Simulation summary

Crystal; Symmetry; Functional; Plasma energy of the free electrons [eV]
NbMo2Al; No. 131; r2SCAN, from the optical spectrum; 3.05